At the AM05 level, Cu2AlGaSSe3 (P1) (remark: doubtful: it includes the strain energy of another functional's geometry) shows a formation energy of -0.5 eV atom⁻¹.
According to r2SCAN meta-GGA, Be2SeS (P-4m2) has a formation energy of -1.1 eV atom⁻¹.
At the PET-OMat-S (machine-learned potential) level, Nb7Ru (I4/mmm) shows a formation energy of -0.1 eV atom⁻¹.
According to r²SCAN+D3(BJ), C6HI2N3O6 (C2) (remark: doubtful: it includes the strain energy of another functional's geometry) has a formation energy of 0.0 eV atom⁻¹.
According to MACE-MPA-0 (machine-learned potential), Cs4RbKBi2 (P-62m) has a formation energy of -0.4 eV atom⁻¹.
At the vdW-DF2 level, CaCoNiSiGe (P4mm) shows a formation energy of -0.5 eV atom⁻¹.
At the r²SCAN+D3(BJ) level, NbOBr2 (C2/m) shows a formation energy of -1.9 eV atom⁻¹.
At the r2SCAN meta-GGA level, La4SnAsTe2 (P2/m) shows a formation energy of -1.7 eV atom⁻¹.
At the r²SCAN+rVV10 level, hexagonal caesium nickel fluoride (P63/mmc) (spins ferromagnetic) shows a formation energy of -2.6 eV atom⁻¹.
At the WC level, ScPt2Ag (P4/mmm) shows a formation energy of -0.8 eV atom⁻¹.
According to r2SCAN meta-GGA, VAg8 (I4/mmm) (spins ferromagnetic) (remark: doubtful: it includes the strain energy of another functional's geometry) has a formation energy of 0.1 eV atom⁻¹.
At the MS2 level, SiSb3 (R-3m) shows a formation energy of 0.2 eV atom⁻¹.
At the r²SCAN-L level, RuIrCo (Pmm2) (remark: doubtful: it includes the strain energy of another functional's geometry) shows a formation energy of 0.1 eV atom⁻¹.
At the SevenNet-l3i5 (machine-learned potential) level, FeCdGa5 (Ama2) shows a formation energy of -0.1 eV atom⁻¹.
At the rev-vdW-DF2 level, Sc2GeCl2 (R-3m) shows a formation energy of -1.7 eV atom⁻¹.
At the TM level, Ru3CoPt2Ni2 (Pmmm) (remark: doubtful: it includes the strain energy of another functional's geometry) shows a formation energy of 0.1 eV atom⁻¹.